{"formula": "hexagonal LaMgSn", "sg": "No. 194", "xc": "r2SCAN", "closest Mg–Sn contact distance [Å]": 2.84, "closest La–Mg contact distance [Å]": 3.31, "closest La–Sn contact distance [Å]": 3.40}
{"formula": "Fe2CoAl", "sg": "Pmmm", "xc": "r2SCAN", "closest Co–Al contact distance [Å]": 2.46, "shortest Fe–Fe distance [Å]": 2.46}
{"formula": "orthorhombic Nb2Se2ICl", "sg": "No. 44", "xc": "r2SCAN+rVV10", "closest Nb–Se contact distance [Å]": 2.50, "closest Nb–Cl contact distance [Å]": 2.71, "closest Nb–I contact distance [Å]": 3.00}
{"formula": "monoclinic CuIn5Te8", "sg": "No. 5", "xc": "r2SCAN+rVV10", "closest Cu–Te contact distance [Å]": 2.58, "closest In–Te contact distance [Å]": 2.78}
{"formula": "hexagonal ZrNiCuAl", "sg": "No. 186", "xc": "r2SCAN", "closest Ni–Al contact distance [Å]": 2.46, "closest Cu–Al contact distance [Å]": 2.52, "closest Zr–Cu contact distance [Å]": 2.66}
{"formula": "hexagonal La6CuSn2", "sg": "No. 189", "xc": "r2SCAN", "closest La–Cu contact distance [Å]": 2.96, "closest La–Sn contact distance [Å]": 3.40}
{"formula": "CrNbI6", "sg": "Cm", "xc": "r2SCAN+U+rVV10", "closest Cr–I contact distance [Å]": 2.74, "closest Nb–I contact distance [Å]": 2.76}
{"formula": "tetragonal ScFeRu2C", "sg": "No. 123", "xc": "r2SCAN", "closest Fe–C contact distance [Å]": 1.91, "closest Ru–C contact distance [Å]": 2.06, "closest Sc–Ru contact distance [Å]": 2.81}